Calculated properties

When barium indium oxide (BaIn2O4) (I4/mmm, No. 139) is calculated with rev-vdW-DF2, the m_e* is 0.27 mₑ.
We ran HSE06 on Fr3RbK2Bi2 intermetallic (P3m1, No. 156) (in the unit cell of Cs3RbK2Bi2) and found that its calculated energy gap is 0.2 eV.
We ran LDA on iodine (I) (I4/mmm, No. 139) (under an applied pressure of 2 GPa) and found that its calculated energy gap is 0.0 eV. When I (Cmce) at ambient pressure is measured, the band gap is 1.25 eV.
We ran PBEsol+SOC on MnPd (P4/mmm) (+3% biaxial strain in the (001) plane) (remark: not the ground state; doubtful: the k-mesh, or the interpolation on it, may be too coarse) and found that its N(E) within ~0.2 eV of E_F is 0.513 states/eV per atom.
When hafnium niobium oxide (Hf3NbO8) (P-4m2, No. 115) (-2.25% biaxial strain parallel to (001), zero out-of-plane strain) is calculated with LDA (remark: doubtful: the average over energy may be far from the value at the Fermi level itself, and can even change the other way), the N(E) within ~0.4 eV of E_F is 0.313 states/eV per atom.
We ran PET-OMat-S (machine-learned potential) on nickel platinum fluoride (NiPtF6) (P312, No. 149) and found that its C44 is 46.67 GPa, its ν (Hill average) is 0.294, its v_L (polycrystal) is 4.233 km s⁻¹, its isotropic aggregate V_S is 2.285 km s⁻¹ and its Debye temperature from elastic wave velocities is 329.7 K.
When zinc telluride (ZnTe) (P6_3mc, No. 186) ((0001) biaxial strain, ε = -1%) is calculated with HSE06@PBE, the calculated energy gap is 2.1 eV. Experiment gives unstrained ZnTe (sphalerite, F-43m) a band gap of 2.25 eV (at Γ).
We ran HSE06+D3 on magnesium metagermanate (MgGeO3) (P2_1/m, No. 11) (under an applied pressure of 1 GPa) and found that its maximum distance from O to its first-shell neighbors is 1.774 Å and its volume change is -2.126 %.